Calculated properties

According to r²SCAN, an O vacancy with added F near the interface of GeO2 on Ge(001) (0.4 Å into the amorphous GeO2 from interface 1) (remark: one site in one model; not checked against measurements) has a binding energy (positive if bound) relative to interstitial F 4.5 Å into the amorphous GeO2 (Fermi level at the VBM of Ge) of 1.32 eV, a binding energy (positive if bound) relative to interstitial F 4.5 Å into the amorphous GeO2 (Fermi level at mid-gap of Ge) of 1.06 eV and a binding energy (positive if bound) relative to interstitial F 4.5 Å into the amorphous GeO2 (Fermi level at the CBM of Ge) of 0.82 eV.